Calculated properties

r2SCAN predicts that IrCo6Ni5 (001) (Immm) (5.2 Å film) has a WF of 4.53 eV.
HSE06 gives Au5Cu6Zn (001) (Immm) (5.9 Å film) (remark: doubtful) a WF of 4.84 eV.
PBEsol predicts that CaMg5Cu2 (010) (Immm) (4.1 Å film) has a WF of 3.24 eV.
PBEsol predicts that the (10-10) surface of Sc2TeSe (R-3m) (11.4 Å film) has a WF of 3.77 eV.
LDA predicts that neutral V(Se) (site 1 of 3) in a sheet of ZrSnSe4 (36-atom cell) (remark: doubtful) has a WF of 5.27 eV.
HSE03 predicts that a freestanding sheet of GdTe3 (Cmcm) (2 layers) (remark: doubtful: this k-mesh is coarse for a metal) has a WF of 5.05 eV.
optB88-vdW gives the (101) surface of CuHfP2 (P4/nmm) (9.9 Å film) a WF of 5.19 eV.
r²SCAN+SOC gives the (100) surface of YTe2 (P4/nmm) (6.6 Å film) a WF of 4.90 eV.